We ran r2SCAN+rVV10 on Ru on W's site beside a vacancy of S in free-standing monolayer 2H-WS2 (remark: such values missed their lab check) and found that its transition level ε(0/+) measured from the VBM is 0.20 eV, its transition level ε(0/+) measured down from the CBM is 1.77 eV, its ε(+1/0) vs. vacuum is -5.75 eV, its transition level ε(-/0) measured from the VBM is 1.77 eV, its transition level ε(-/0) measured down from the CBM is 0.21 eV and its ε(0/-1) vs. vacuum is -4.19 eV.